Simulation summary

When niobium phosphide (NbP) (P-6m2) is calculated with DFT (PBEsol) (remark: doubtful), the Drude ħω_p (ab-plane component) is 1.904 eV.